DFT results

Ag$_2$RaS$_2$ (I4$_1$/amd) / HSE06 / calculated bandgap: 3.17 eV
BiAgLi$_2$O$_4$ (P2/m) / r2SCAN / calculated bandgap: 0.55 eV
Cs$_2$SbBrCl$_6$ (Fm-3m) / r2SCAN+rVV10 / calculated bandgap: 0.65 eV
SrCdSe2 (R-3m) / r2SCANh / calculated bandgap: 2.55 eV
Li3Ba2As4 (Ibam) / HSE06 / calculated bandgap: 0.00 eV
OsRb$_2$F$_6$ (P-3m1) / HSE06 / calculated bandgap: 2.33 eV
V$_2$As$_3$ (C2/m) / r2SCAN / calculated bandgap: 0.00 eV
CuSnF6 (P-1) / HSE06 / calculated bandgap: 4.45 eV
Sn$_2$Ru$_5$Mg$_2$Sb (Cm) / r2SCAN / calculated bandgap: 0.00 eV
IrFeCl$_6$ (Fdd2) / r2SCAN+U+rVV10 / calculated bandgap: 1.21 eV
hexagonal diamond Si (P6$_3$/mmc) / r2SCAN / calculated bandgap: 0.61 eV; vs experiment: optical gap = 1.2 eV (4H, single crystal)
NaLiTeO4 (P2/c) / r2SCAN+rVV10 / calculated bandgap: 2.76 eV
ilmenite CdSnO3 (R-3) / r2SCAN+U / calculated bandgap: 1.80 eV; vs experiment: band gap = 3.07 eV (ilmenite)
CoCu2 (P-3m1) / r2SCAN / calculated bandgap: 0.00 eV
BaNi$_2$P$_2$O$_8$ (R-3) / r2SCAN+U / calculated bandgap: 4.33 eV
Si$_3$O$_4$F$_4$ (I-42d) / DD-r2SCANH / calculated bandgap: 14.38 eV